First-principles data

We ran PBE0-D3(BJ)//ωB97X-D3(BJ) on the dissociative attachment process e + SnFI₃ → I⁻ + SnFI₂ in the gas phase (remark: not checked against measurements) and found that its 0 K thermochemical limit for the reaction is -0.66 eV.

We ran CCSD(T)//ωB97X-D3(BJ) on the reaction CH₂CN(g) + e⁻ → CN⁻(g) + CH₂(g) (parent molecule: cyanomethyl radical) (remark: not checked against measurements) and found that its 0 K thermochemical limit for the reaction is 1.95 eV.

We ran r2SCAN-D4//ωB97X-D3(BJ) on the gas-phase ion-pair formation e⁻ + ScCl3(OMe2) → ScCl2(OMe2)⁺ + Cl⁻ + e⁻ (remark: not checked against measurements) and found that its 0 K thermochemical limit for the reaction is 7.66 eV.

When the gas-phase dissociative electron attachment e⁻ + Et2O → CH3CH2OCH2⁻ + CH3 (parent molecule: diethyl ether) is calculated with PBE0-D3(BJ)//ωB97X-D3(BJ) (remark: not checked against measurements), the 0 K thermochemical limit for the reaction is 3.83 eV.

We ran r2SCAN-D4//ωB97X-D3(BJ) on dissociative electron ionisation of an isolated GaHBr₂ molecule into GaHBr⁺, atomic bromine and 2 outgoing electrons (remark: not checked against measurements) and found that its 0 K thermochemical limit for the reaction is 11.24 eV.

We ran ωB97M-V//ωB97X-D3(BJ) on ion-pair production in the gas phase (e + SnF₄ → SnF₃⁺ + F⁻ + e) (remark: not checked against measurements) and found that its 0 K thermochemical limit for the reaction is 11.32 eV.

When the gas-phase dissociative electron attachment e⁻ + GeMe(NH2) → Ge(NH2)⁻ + CH3 is calculated with PBE0-D3(BJ)//ωB97X-D3(BJ) (remark: not checked against measurements), the 0 K thermochemical limit for the reaction is 2.40 eV.

When the gas-phase dissociative electron attachment e⁻ + TiCpBr3 → TiBr3⁻ + Cp is calculated with r2SCAN-D4//ωB97X-D3(BJ) (remark: not checked against measurements), the 0 K thermochemical limit for the reaction is 1.19 eV.

We ran CCSD(T)//ωB97X-D3(BJ) on the reaction C₂F₃Cl(g) + e⁻ → CFCl⁺(g) + CF₂(g) + 2e⁻ (parent molecule: chlorotrifluoroethylene) and found that its 0 K thermochemical limit for the reaction is 13.60 eV.

When the gas-phase dissociative electron attachment e⁻ + SiO(OH)2 → SiO(OH)⁻ + OH is calculated with PBE0-D3(BJ)//ωB97X-D3(BJ) (remark: not checked against measurements), the 0 K thermochemical limit for the reaction is 2.78 eV.

When the gas-phase dissociative electron attachment e⁻ + InCl3(PMe3) → InCl2(PMe3) + Cl⁻ is calculated with r2SCAN-D4//ωB97X-D3(BJ) (remark: not checked against measurements), the 0 K thermochemical limit for the reaction is 0.40 eV.

When the electron-induced loss of a singly charged fluorine cation from gas-phase GeH₂FCl leaving neutral GeH₂Cl and 2 free electrons is calculated with r2SCAN-D4//ωB97X-D3(BJ) (remark: not checked against measurements), the 0 K thermochemical limit for the reaction is 22.82 eV.

We ran ωB97M-V//ωB97X-D3(BJ) on dissociative ionization of gaseous CaS by electron impact to form Ca⁺ + S + 2 e⁻ (remark: not checked against measurements) and found that its 0 K thermochemical limit for the reaction is 9.42 eV.

When the gas-phase dissociative electron attachment e⁻ + CoMe(CO)4 → Co(CO)4⁻ + CH3 is calculated with r2SCAN-D4//ωB97X-D3(BJ) (remark: not checked against measurements; the double hybrid and the other functionals disagree), the 0 K thermochemical limit for the reaction is -1.39 eV.

We ran CCSD(T)//ωB97X-D3(BJ) on the gas-phase dissociative electron attachment e⁻ + Sn(OEt) → Sn + OEt⁻ (remark: not checked against measurements; an atom's spin-orbit lowering may be too small) and found that its 0 K thermochemical limit for the reaction is 1.53 eV.

We ran PBE0-D3(BJ)//ωB97X-D3(BJ) on the gas-phase dissociative electron attachment e⁻ + AlMe2(NEt2) → AlMe2⁻ + NEt2 (remark: not checked against measurements) and found that its 0 K thermochemical limit for the reaction is 3.03 eV.